Simulation summary

According to DFT (PBEsol), a (1 1 0)-oriented surface of ordered Zr₀.₈Ti₀.₂N (I4/m) (10.0 Å thick film) has a work function of 2.38 eV.